{"formula": "cubic double perovskite Ba₂ZnWO₆", "xc": "DFT (r2SCAN)", "ΔEf [eV atom⁻¹]": -2.7}
{"formula": "Cs₂AuAs", "sg": "Cmcm, #63", "xc": "DFT (LDA)", "remark": "doubtful: it includes the strain energy of another functional's geometry", "ΔEf [eV atom⁻¹]": -0.5}
{"formula": "CaBi2O4", "sg": "C2/m", "xc": "DFT (LDA)", "ΔEf [eV atom⁻¹]": -1.8}
{"formula": "Hf₂PtS₄Se₂", "sg": "P3m1, #156", "xc": "HSE06+D3(BJ)", "remark": "doubtful: it includes the strain energy of another functional's geometry", "ΔEf [eV atom⁻¹]": -1.3}
{"formula": "CdHgSeS", "sg": "Cc, #9", "xc": "WC", "remark": "doubtful: it includes the strain energy of another functional's geometry", "ΔEf [eV atom⁻¹]": -0.4}
{"formula": "Al₂TeSSe", "sg": "Cc, #9", "xc": "DFT (PBEsol)", "ΔEf [eV atom⁻¹]": -0.7}
{"formula": "CaZnO₂", "sg": "I4₁/amd, #141", "xc": "DFT (r2SCAN)", "ΔEf [eV atom⁻¹]": -2.4}
{"formula": "As₂OS₂", "sg": "P4/nmm, #129", "xc": "rVV10", "ΔEf [eV atom⁻¹]": -0.4}